{"compound": "PbHg4SeTe4", "space_group": "R3m", "method": "optB88-vdW", "E_f [eV/atom]": -0.2}
{"compound": "Sn2PbSi", "space_group": "I-42d", "method": "DFT-LDA", "E_f [eV/atom]": 0.1}
{"compound": "Sc3Ir3Co3AlIn2", "space_group": "Imm2", "method": "DFT (r2SCAN)", "E_f [eV/atom]": -0.6}
{"compound": "Cd2SnSiAsSb3", "space_group": "P1", "method": "r2SCAN+rVV10", "E_f [eV/atom]": 0.0}
{"compound": "LaRu2Ge2", "space_group": "I4/mmm", "method": "mBEEF", "remark": "doubtful: it includes the strain energy of another functional's geometry", "E_f [eV/atom]": -0.8}
{"compound": "HfZrPtN", "space_group": "P-6m2", "method": "DFT (r2SCAN)", "E_f [eV/atom]": -1.3}
{"compound": "MgBe2ZnSe4", "space_group": "P-42m", "method": "DFT (PBEsol)", "E_f [eV/atom]": -0.8}
{"compound": "CrNi3S4", "space_group": "P-43m", "method": "DFT (PBEsol)", "E_f [eV/atom]": -0.6}